{"formula": "GdSI", "sg": "Pmmn", "case": "2D sheet, 2 layers", "xc": "HSE06+D3(BJ)", "remark": "doubtful", "electron band mass [m₀]": 0.55}